1. RuCl2(CO)3/RuAl(110) with mixed Al/Ru termination: detailed balance with unit sticking on RPBE//rev-vdW-DF2 (remark: the same calculation in rev-vdW-DF2 missed its lab check on binding energies) log10 of the desorption rate constant in s⁻¹ (200 °C) -9.1, log10 of the desorption rate constant in s⁻¹ (300 °C) -4.1, log10 of the desorption rate constant in s⁻¹ (400 °C) -0.7